Simulation summary

Task: estimate the r2SCAN+rVV10 result for the etch step HF(g) → F (on 1 In) + H (on 1 O) (HF splitting its H-F bond, starting over Zn and O) on amorphous InGaZnO4 with an OH coverage of 6.9 nm⁻² (periodic surface cell, 1.16 nm² in area) (remark: one patch of a glass that a learned potential made; the surface is metastable, as it has a lower form).
Answer: zero-point correction to the activation barrier from the adsorbed state -0.02 eV, zero-point energy correction to the transition-state energy, relative to the separated reactants 0.05 eV, ZPE correction to E_ads before reaction 0.07 eV and zero-point energy correction to the reaction energy, from separated reactants to product 0.09 eV

Task: estimate the B2GP-PLYP-D3(BJ)//ωB97X-D3(BJ) result for gaseous AsCl2(NEtMe) (name: dichloro(ethylmethylamino)arsine) (remark: not checked against measurements; the ion is at best metastable).
Answer: AIE 8.32 eV

Task: estimate the HSE06 hybrid DFT result for wurtzite GaN co-doped with Sr (4.17% of cation sites) and Sn (4.17% of cation sites) (fully relaxed, single Ga44Sr2Sn2N48 SQS, single domain) (remark: the same calculation in r2SCAN+rVV10 missed its lab check).
Answer: d33 3.2 pm/V, d31 -1.6 pm/V, d15 -3.5 pm/V and film piezoelectric modulus d33,f under substrate clamping, along c 2.30 pm/V

Q: What does r2SCAN+rVV10//rev-vdW-DF2 give for the loss of SiCl3 from adsorbed cyclo[C(CH2CH3)(SiCl3)CHCHCHCH] to give EtCp(ads) and SiCl3(ads) on IrSi(011) terminated by silicon (cell setting b < a < c) (remark: not checked against measurements)?
A: The ΔE_r (each adsorbed species calculated separately) is -1.05 eV.

Q: What does HSE06 hybrid DFT give for O-deficient site (V_O) with added S close to the a-Al2O3/a-InGaZn4O7 interface (in the amorphous Al2O3, 0.1 Å away from interface 1) (remark: one site in one model; a nearby site is lower; a lower state of another sort isn't counted; a lower structure may be missing; includes a wider rearrangement of the stack; not checked against measurements)?
A: The dissociation energy for release of a free S atom, E_F = E_CBM of a-InGaZn4O7 is 4.22 eV.

Q: What does HSE06 hybrid DFT give for a germanium–silicon divacancy in zincblende SiGe (ordered phase of the alloy, minimum-energy defect configuration at each q) (remark: the spin is unsure; not checked against measurements)?
A: The variation in defect formation energy with Fermi level at the top of the valence band, charge state -2, isotropic volume change of -1.5% is -239 meV, the variation in defect formation energy with Fermi level at the top of the valence band, charge state -2, isotropic volume change of +1.5% is 193 meV, the change in defect formation energy at +2% biaxial strain in the (001) plane, most favorable orientation, charge state -2, Fermi level at the VBM is -105 meV, the formation energy at -1% strain under [110] uniaxial stress relative to the unstrained crystal, charge state -2, energetically most favourable orientation, Fermi level at the valence band maximum is -275 meV and the formation energy at +1% strain under [110] uniaxial stress relative to the unstrained crystal, charge state -2, energetically most favourable orientation, Fermi level at the valence band maximum is -29 meV.

Q: What does ωB97M-V//ωB97X-D3(BJ) give for the vapor-phase elimination of atomic H from SiH3SiH to give Si(SiH3) (remark: not checked against measurements)?
A: The BDE(0 K) is 3.24 eV.

Q: What does optB88-vdW//r2SCAN+rVV10 give for the reaction O-H* + InMe3 → O-InMe2* + CH4 (InMe3 = trimethylindium) on amorphous Al2O3 with 7.2 OH per nm² (1.11 nm² cell) (remark: r2SCAN+rVV10 missed its lab check on barriers; includes a surface proton's move; one patch of a glass that a learned potential made; the slab has a lower form)?
A: The activation energy E_a referenced to the adsorbed state is 0.36 eV.

Q: What does r2SCAN meta-GGA give for InGaZnO4 (space group R3m) doped with 3.1×10²¹ cm⁻³ Lu on 25% of the Zn sites (ordered uncharged dopants in a crystal with separate gallium and zinc layers, r2SCAN-optimized lattice of the undoped material, spin-orbit effects ignored) (remark: not checked against measurements)?
A: The E_F − E_C is 1.948 eV.

Task: estimate the rev-vdW-DF2 result for the reaction Si3H8* → SiH3SiH2* + SiH3* on Si-terminated C54-TiSi2(111) precovered with 8.8 Br per nm² (slab area 1.36 × 10⁻¹⁴ cm² per cell) (remark: not checked against measurements; the surface itself rearranges; the layer rearranges into a lower form than its reference; it may split as it lands; the layer rearranges into a higher form than its reference, and a lower one may exist; an adsorbed state may be short-lived; the layer has a lower arrangement that the search missed; the search may have missed a lower arrangement of the layer; may include a further rebuilding of the surface; the layer is metastable).
Answer: ΔE_r (each adsorbed species calculated separately) 0.83 eV

Q: What does r2SCAN+rVV10 give for a substrate-free HfO2 film 5 cation layers thick, cut parallel to the (211) plane of the antipolar Pbca crystal (planes indexed using lattice constants 10.0, 5.2, 5.0 Å, after adsorption of 4 H2O on each face of the 89 Å² cell) (remark: not checked against measurements; sensitive to the arrangement of H; the k-mesh can miss a band edge)?
A: The ionisation energy I measured to the upper of the slab's two vacuum levels is 6.63 eV, the ionization energy (IE) on the side with the lower vacuum energy is 6.42 eV, the electron affinity (EA) at the higher-vacuum-level face is 1.86 eV, the depth of the conduction band minimum below the lower of the two surface vacuum levels is 1.65 eV and the calculated band gap E_g (counting any surface states) is 4.8 eV.

Q: What does r2SCAN + Boltzmann transport with a constant relaxation time give for LaSn2 (Cmmm) (r2SCAN structure, axes a < c < b) (remark: this method missed its lab check on Hall coefficients for a constant mean free path)?
A: The ordinary R_H (B ∥ a, B → 0, 295 K) is 6.87 ×10⁻¹⁰ m³/C, the ordinary Hall coefficient for B ∥ b and ω_cτ ≪ 1 at 295 K (R_H < 0 for electrons) is -4.43 ×10⁻¹⁰ m³/C, the 295 K low-field ordinary Hall coefficient (B along c, electrons negative, holes positive) is 2.49 ×10⁻¹⁰ m³/C and the ordinary R_H at 295 K (low-field limit, directional average, negative if electron-like) is 1.64 ×10⁻¹⁰ m³/C.